Task: estimate the HISS result for C interstitial near the nitrided SiO2/4H-SiC interface on the polar faces (5.6 Å into the amorphous SiO2 from interface 2, the C face, (000-1), of 4H-SiC against nitrided SiO2, bonded to 2 O + 1 Si at charge +2, bonded to 1 O + 2 Si at charge -2) (remark: one site in one model; a metastable level in HSE06; includes a wider rearrangement of the stack; the same calculation in HSE06 missed its lab check).
Answer: Fermi level above the 4H-SiC VBM at which charge states +1 and 0 have equal formation energy 1.19 eV